Simulation summary

When an In atom (with a share of the trapped electrons; neighbours O at 2.08, 2.20, 2.25 and 2.32 Å; nearest metal In at 2.74 Å; 4.47 Å from the defect) at interstitial H (charge -1; as a hydroxyl; nearest metals Zn at 2.5 Å, In at 2.7 Å, In at 2.7 Å, Zn at 3.1 Å and In at 3.3 Å) in InGaZnO₄ (amorphous, low density, 5.24 g/cm³) is calculated with LAK on r2SCAN geometries (remark: such values missed their lab check, which had only other elements; a learned potential made the glass; it may ionize in a larger cell; metals trap two of the electrons, and in HSE06 such forms are almost never as stable as charge +1; includes a lasting rearrangement of the glass), the quadrupole coupling C_Q of ¹¹⁵In is -364 MHz and the field-gradient asymmetry η is 0.61.